Calculated properties

ordered HfTe₀.₇₅Se₁.₂₅ in Pm by Boltzmann transport with scattering in proportion to the density of states (r2SCAN's bands fitted to HSE06's, with spin-orbit coupling) → n-type Seebeck coefficient S (n = 10²⁰ cm⁻³, T = 300 K, scattering rate ∝ DOS) -54 uV/K, Seebeck coefficient α at 300 K for 10²⁰ cm⁻³ hole doping with relaxation time τ ∝ 1/DOS 49 uV/K
Cd8SbAsP2I4 in P-4 by r2SCAN+rVV10 → ΔEf -0.32 eV atom⁻¹
Mg₄RhCu₆P₆ in Im-3m by DFT-PBEsol → incompressibility 129 GPa
VCrB₂ in Amm2 by DFT-r2SCAN → density ρ 6.03 g cm⁻³, energy relative to the most stable decomposition products 1 meV per atom, cohesive energy (E_coh) 5.80 eV atom⁻¹, DOS(EF) 0.55 per eV per atom
LaS in P6₃/mmc by time-dependent LDA → position of the main maximum of −Im(1/ε) in TD-DFT 26.6 eV
NaCa₂ in P-3m1 by DFT-r2SCAN → Fermi velocity (RMS average) 4.92 10⁵ m/s, ωp (E ∥ a) 2.71 eV, unscreened plasma frequency along b 2.71 eV, plasma frequency along the c axis 4.22 eV
B1 CsH by DFT-r2SCAN → magnetic moment 0.00 μB/atom
Li₂HfTiIr₂GeSi in P-4m2, temperature: 300 by Boltzmann equation in PET-OMat, on a structure that the potential relaxed and DFT didn't → relative coherence contribution to the lattice thermal conductivity at 300 K (BTE, machine-learned potential) 0.79 %, fractional four-phonon scattering rate Γ4/Γ_tot of heat-carrying phonons at 300 K from the Boltzmann transport equation (BTE) using an ML interatomic potential 4.2 %, phonon mean free path at 50% cumulative lattice thermal conductivity at 300 K (BTE, machine-learning potential) 54.2 nm, aa component of the lattice thermal conductivity tensor at 300 K (phonon Boltzmann equation, ML interatomic potential) 11.81 W/m·K, κph,b (300 K, MLIP + BTE) 11.81 W/m·K, κL,c(300 K) from MLIP + phonon BTE 11.39 W/m·K
AgAu₄I₄Cl in I2₁2₁2₁ by HSEsol → static dielectric constant κ 6.4
D03 Fe₃Co in Fm-3m, (2 1 0) facet by DFT-r2SCAN → work function φ 4.22 eV
wurtzite GaAs in P63mc, level: amset-hse06, length: 16, thickness: 5, oxide: 1, gates: 2, supply: 0.7, off: -8 by DEVSIM and ngspice, from AMSET on HSE06's bands → single-stage delay time τd in the ring oscillator 3.1 ps, energy dissipated per ring stage in one oscillation period 3.37 fJ
La₅CuBi₃ in P6₃/mcm by DFT-PBEsol → incompressibility 58 GPa
Hf4ZrAl3C7 in P3m1 by Ziman's formula (on r2SCAN's electron-phonon coupling, with PBEsol's spin-orbit correction) → (1/ρ)(dρ/dT) of the phonon-limited resistivity at 300 K in r2SCAN with any SOC correction 0.469 % per K
RbInSb₄ in C2, (2 0 1) facet by r2SCAN+rVV10 → γ_surf 0.44 J/m^2
ZrHgTl6 in P4mm by DFT-r2SCAN → average volume per atom 27.4 Å3/atom
Ca₂(O₂)Cl₂ in P-3m1 by r2SCAN+rVV10 → average volume per atom 19.9 Å3/atom
HgTiO₃ in R-3c by DFT-r2SCAN → modulus of rigidity (G) 87 GPa, tensile modulus 229 GPa
SiTe2O8 in P-1 by DFT-HSE06 → magnetic moment 0.00 μB/atom
spinel MgRh2O4 in Fd-3m, temperature: 300 by DFT-r2SCAN → LTC in the direction of easiest heat flow at 300 K from the phonon Boltzmann equation at the r2SCAN level 55.97 W/m·K, isotopically pure average lattice thermal conductivity at 300 K (r2SCAN, BTE) 56.26 W/m·K, four-phonon scattering rate of heat-carrying phonons normalized to their total rate at 300 K (Boltzmann equation, r2SCAN functional) 2.6 %, phonon MFP at 50% of cumulative κL at 300 K from the Boltzmann transport equation with r2SCAN 205.8 nm, lattice thermal conductivity along the a axis at 300 K from the Boltzmann transport equation with r2SCAN 55.97 W/m·K, κL along b at 300 K (r2SCAN, phonon BTE) 55.97 W/m·K
half-Heusler LuNiBi in F-43m by DFT-r2SCAN → density ρ 11.47 g cm⁻³, cohesive energy (E_coh) 4.45 eV atom⁻¹
Zn₂SnSeSCl₄ in Pmm2 by r2SCAN+rVV10 → density ρ 3.67 g cm⁻³, energy relative to the most stable decomposition products 43 meV per atom, cohesive energy (E_coh) 3.05 eV atom⁻¹
TiMo₆S₈ in P1 by an independent-particle absorption spectrum (r2SCAN, shifted to HSE06's gap) (remark: by direct transitions alone, 0.10 eV above the indirect gap) → photon energy at α = 1 × 10⁴ cm⁻¹ 0.89 eV
InCr₂Te₄ in Fd-3m by DFT-PBEsol → ρel-ph (T = 300 K, lowest-resistivity direction) 100.14 uOhm cm, mean spin polarization of the phonon-limited electrical conductivity -21 %, magnitude of the mean phonon-limited current spin polarization 21 %, phonon-limited current spin polarization P, maximized over direction 21 %
Ti₂O₃ in C2/c, double counting: following, bands: r2scan, kelvin: 600, wavelength: 633 by r2SCAN+DMFT at 600 K with no U on the anions, paramagnetic, from the conductivity under 0.5 eV (remark: as a metal, which may be false) → effective plasma frequency ωp from the DMFT optical spectral weight below 0.5 eV 2.68 eV